First-principles data

CaSrSiB2O7 in Cmm2 was studied in HSEsol, where its V/N equals 10.4 A^3/atom. Within DFT-r2SCAN, FeCoAl2 in I4/mmm is found to have a V/N of 11.9 A^3/atom. Within DFT-r2SCAN, Au3AgPd2 in Amm2 is found to have a V/N of 16.6 A^3/atom. Within DFT-r2SCAN, CaSiP2 in Fdd2 is found to have a V/N of 21.8 A^3/atom.